{"formula": "an isolated pair of neutral Mg and Tl atoms", "case": "lowest electronic state found, relative to the separate atoms", "xc": "scalar-relativistic MP2", "remark": "not checked against measurements", "V(r = 0.45 Å) [eV]": 2006.6, "V(r = 0.5 Å) [eV]": 1461.3, "V(r = 0.6 Å) [eV]": 816.9, "V(r = 0.7 Å) [eV]": 489.2}
{"formula": "the reaction CH3C(N)CHO* → CH3C(N)CO* + H* on Cu(111)", "xc": "harmonic transition-state theory on r2SCAN+rVV10//rev-vdW-DF2", "remark": "the same calculation in rev-vdW-DF2 missed its lab check on barriers", "200 °C forward rate constant, log10(k/s⁻¹)": 4.6, "300 °C forward rate constant, log10(k/s⁻¹)": 6.2, "400 °C forward rate constant, log10(k/s⁻¹)": 7.3, "log10 kb (s⁻¹ per site, unit coverages) at 300 °C": 9.5}
{"formula": "amorphous indium gallium oxide (In:Ga = 2:1 in atomic ratio) with interstitial oxygen", "case": "at a site where it rests at charge 0 as a peroxide ion, with O bonded to Ga at 2.02 Å, Ga at 2.02 Å, In at 2.30 Å, and O bonded to In at 2.20 Å, In at 2.21 Å, Fermi level at the conduction band minimum, against ½O2", "xc": "r2SCAN", "remark": "a learned potential made the glass; not checked against measurements, and a related check on crystals missed; one site in one model", "formation energy in charge state 0 [eV]": 0.75, "formation energy in charge state -2 [eV]": -0.49}
{"formula": "Si(100)-p(2×2) (clean, buckled dimers)", "case": "C atom (bonded to 3 H and O; one of 4 alike) of intact adsorbed Ti(OMe)4, coverage 0.85 per nm²", "xc": "r2SCAN on r2SCAN+rVV10 geometries", "remark": "less sure, as electrons probably drifted into a level that the hole pulls down", "QTAIM charge of C in the presence of the core hole, including the hole's charge [e]": -0.55, "gain in QTAIM electron population of the adsorbate due to the core hole (exaggerates the charge transfer)": 0.31}
{"formula": "one In adatom on free-standing monolayer 1H-MoS2 with three vacant S columns around one ring", "case": "at the transition state for passing through", "xc": "r2SCAN+rVV10", "out-of-plane distance from the center plane of the sheet [Å]": 0.00, "q_Bader(In) [e]": 0.08, "In magnetic moment (Hirshfeld) [μB]": 0.04, "total magnetic moment [μB]": 1, "minimum In–Mo separation [Å]": 2.49, "distortion energy of the sheet [eV]": 2.32}
{"formula": "a-HfO2 with a surface OH coverage of 6.7 per nm²", "case": "reaction HfCl4 → HfCl3* + Cl* at a full inhibitor layer of bis(dimethylamino)dimethylsilane (bound by SiMe2(NMe2)2 + H* → SiC4H12N* + C2H7N; 1.7 per nm²), less one molecule per cell,, 1.19 nm² cell, gas at 10 Pa", "xc": "transition-state theory on r2SCAN+rVV10", "remark": "not checked against measurements; one patch of a glass that a learned potential made; the product can fall back, so it assumes a further step that takes 1 s; with estimated vibrations", "log10(net TOF / s⁻¹) at 150 °C, without competing reactions": -0.3, "log10(net TOF / s⁻¹) at 250 °C, without competing reactions": -0.1, "log10(net TOF / s⁻¹) at 350 °C, without competing reactions": 0.1}
{"formula": "Na on In's site in free-standing monolayer InSe", "xc": "r2SCAN+rVV10 with spin–orbit coupling", "remark": "the same atoms are lower as another defect; one charge is never the lowest in HSE06 (negative U); such values missed their lab check", "ε(1+/2+) − Ev [eV]": -0.15, "Ec − ε(1+/2+) [eV]": 2.20, "(+2/+1) charge transition level relative to the vacuum level [eV]": -6.39, "ε(0/1+) − Ev [eV]": -0.31, "donor ionization energy (0/1+) [eV]": 2.35, "(+1/0) charge transition level relative to the vacuum level [eV]": -6.55}
{"formula": "the gas-phase dissociation HfHCl3⁻ → HfCl3 + H⁻", "xc": "ωB97M-V//ωB97X-D3(BJ)", "remark": "not checked against measurements", "dissociation energy D_0 [eV]": 3.52}
{"formula": "silanol-terminated SiO2 (α-cristobalite, (101) face) with 4.9 single ≡Si–OH sites per nm²", "case": "C atom (in C7H19HfN2O; bonded to 3 H and N; 3.1 Å above the adsorbate-free surface's top heavy atom) of the adsorbed product of the step O-Hf(NEtMe)3* + MeOH → O-Hf(NEtMe)2(OMe)* + HNEtMe (earlier: Hf(NEtMe)4 binds at O-H and loses NEtMe as HNEtMe), coverage 0.61 per nm²", "xc": "r2SCAN ΔSCF on r2SCAN+rVV10 geometries", "remark": "its lab check passed, but had no case like this; the product may have lower forms", "C 1s binding energy (referenced to the vacuum level of the adsorbate-free surface, calibrated to one measured line) [eV]": 291.10}
{"formula": "bare Mo(110)", "case": "Cl atom (bonded to 3 Mo of the surface; one of 4 alike) of reacted SnCl4 (split into Sn (on Mo) and 4 × Cl (on Mo)), coverage 0.89 per nm²", "xc": "PBEsol ΔSCF on r2SCAN+rVV10 geometries", "remark": "not checked against measurements; other products may be lower", "ΔBE(Cl 2p3/2) vs. Cl bonded to Sn in SnCl4(g) (adsorbate-free surface work function Φ added) [eV]": -2.09}
{"formula": "H_i near the a-HfO2/a-In2O3 interface", "case": "3.0 Å into the amorphous HfO2 from interface 2, bonded to 1 O at charge +1, bonded to 3 Hf at charge -1, Fermi level at the VBM of amorphous In2O3, against H2 molecules", "xc": "r2SCAN", "remark": "one site in one model; not converged with the cell's size; not checked against measurements", "defect formation energy in charge state -1 [eV]": 3.45}
{"formula": "gas-phase reaction WCl3(NMe2)3 → WCl2(NMe2)3 + Cl", "xc": "a collision-limit estimate on PBE0-D3(BJ)", "remark": "not checked against measurements; the functionals disagree widely", "log10 of an upper bound on the high-pressure rate constant in s⁻¹ at 200 °C": -12.6, "log10 of an upper bound on the high-pressure rate constant in s⁻¹ at 300 °C": -7.5, "log10 of an upper bound on the high-pressure rate constant in s⁻¹ at 400 °C": -3.8}
{"formula": "amorphous InGaZnO4 of low density (5.24 g/cm³)", "case": "O atom (bonded to 2 Ga and 1 Zn; 2.50 Å from the defect) at an O vacancy holding one H (charge -1; as H on metal; the missing O was bonded to 1 In, 2 Ga and 1 Zn; nearest metals Zn at 1.6 Å, In at 2.0 Å, Ga at 2.3 Å, In at 3.2 Å and Ga at 3.4 Å)", "xc": "LAK on r2SCAN geometries", "remark": "such values missed their lab check; a learned potential made the glass; it may ionize in a larger cell; metals trap two of the electrons, and in HSE06 such forms are almost never as stable as charge +1", "¹⁷O quadrupole coupling C_Q (eQV_zz/h) [MHz]": 5.57}
{"formula": "amorphous In-Ga-Zn oxide (In:Ga:Zn = 2:2:1)", "case": "In atom (bonded to 5 O; 3.94 Å from the defect) at interstitial H (charge -1; as a hydroxyl; nearest metals Zn at 2.5 Å, In at 2.7 Å, Zn at 2.7 Å, In at 3.0 Å and Ga at 3.1 Å)", "xc": "r2SCAN", "remark": "such values missed their lab check, which had only other elements; a learned potential made the glass; metals trap two of the electrons, and in HSE06 such forms are almost never as stable as charge +1; the sign means little, as η is near 1", "¹¹⁵In quadrupolar coupling constant C_Q [MHz]": 209, "EFG asymmetry parameter η": 0.94}
{"formula": "O3 coadsorbed with acac on Rh(111) (acac preadsorbed at 1.3 nm⁻²)", "case": "1.57 nm² cell, acac: acetylacetonate", "xc": "rev-vdW-DF2", "remark": "an adsorbed state may be short-lived; only a state on top of the layer, and a chemisorbed one may have been missed; it may split as it lands", "length of the O–O bond in the adsorbed state [Å]": 1.30}
{"formula": "the reaction N2H4* → NH2NH* + H* on Ru(0001) precovered with 2.5 acac per nm²", "case": "1.59 nm² cell, acac: acetylacetonate", "xc": "rev-vdW-DF2", "remark": "this method missed its lab check on clean surfaces' barriers; the barrier may be too high, as the path starts above the reactants' lowest state; any barrier to entering the layer is left out", "TS energy vs. gas-phase reactant [eV]": -1.07}